Computed values

ordered Zr₀.₃₇₅Ti₀.₆₂₅N (space group #166), O(N) (site 1 of 4), with 12.5% oxygen / DFT-HSE06 / electronic density of states near the Fermi level (within about 0.4 eV): 0.320 states/eV per atom
Ru2ZnAl3 (space group P4/mmm), Mg substituting for Zn, 1 in 4 / DFT-HSE06 / electronic density of states near the Fermi level (within about 0.4 eV): 0.223 states/eV per atom
FeRuZn6 (space group Cmcm) / DFT-PBEsol (remark: not the ground state) / electronic density of states near the Fermi level (within about 0.4 eV): 0.371 states/eV per atom / DOS spin polarization near E_F: -26.52 % / largest single-site spin moment (m_max): 1.991 Bohr magnetons / alloy formation enthalpy from the I4/mmm parent compounds RuZn₃ and FeZn₃: -8.520 meV/atom
Pd₂Sc₃Zn₃ (space group #189), Pdᵢ⁰, 24-atom simulation cell / DFT-HSE06 / electronic density of states near the Fermi level (within about 0.4 eV): 0.526 states/eV per atom
Ag2NiGaF8 (space group Cmmm) / DFT (LDA) / electronic density of states near the Fermi level (within about 0.4 eV): 0.557 states/eV per atom / DOS spin polarization near E_F: -12.74 % / largest single-site spin moment (m_max): 1.361 Bohr magnetons
BaCa3Pd (space group Pm-3m), Cd substituting for Pd, 1 in 8 / r2SCAN+rVV10 / electronic density of states near the Fermi level (within about 0.4 eV): 0.869 states/eV per atom
GeSb₄Zn₃ (space group #121), Cᵢ⁰, 32-atom simulation cell / HSE12 / electronic density of states near the Fermi level (within about 0.4 eV): 0.267 states/eV per atom
CuSb₃Zr₂ (space group #115) / DFT (LDA) / electronic density of states near the Fermi level (within about 0.4 eV): 0.537 states/eV per atom